Calculated properties

## polar orthorhombic HfO2 [Pca2_1, #29], O-site Se, substitutional site 4a, first coordination shell 3 × Hf and 1 × O, average site-to-neighbour distance 2.21 Å
r²SCAN results
remark: this charge state isn't settled
d_NN(Se–Hf) at q = -4: 2.45 Å
displacement of Se from the lattice site in charge state -4: 0.41 Å